At the DFT (PBEsol) level, hexagonal V2CrB6 (#191) shows a lowest optical phonon at the zone centre (negative if imaginary) of 240.8 cm⁻¹.
At the hybrid DFT (HSE06) level, the point defect Se(Te) (site 1 of 2) in tetragonal YAgTe2O8 (#82) (1-in-8 replacement) shows a calculated widest gap near the Fermi level of 2.443 eV and a calculated gap between filled and empty levels of 2.443 eV.
According to B3LYP, monoclinic GaAl5P4As2 (#8) has a calculated widest gap near the Fermi level of 2.954 eV and a calculated gap between filled and empty levels of 2.954 eV.
At the HISS level, the (010) facet of monoclinic Ag2AuGaF6 (#12) (4.3 Å thick film) shows a calculated smallest direct gap of 4.232 eV.